Computed values

When Zr3Zn (Pmm2) is calculated with GGA-PBE, the lowest optical-branch frequency at the BZ center (negative for an imaginary mode) is 26.94 cm-1.
When MoAl (Cmmm) is calculated with GGA-PBEsol, the lowest optical-branch frequency at the BZ center (negative for an imaginary mode) is 75.91 cm-1.
When Ir2Si (P63/mmc) (at 5 GPa) is calculated with MACE-MPA-0 (machine-learned potential), the lowest optical-branch frequency at the BZ center (negative for an imaginary mode) is -179.0 cm-1.
When B2 ScRu (+1.5% biaxial strain in the (001) plane) is calculated with GGA-PBE, the lowest optical-branch frequency at the BZ center (negative for an imaginary mode) is 201.1 cm-1.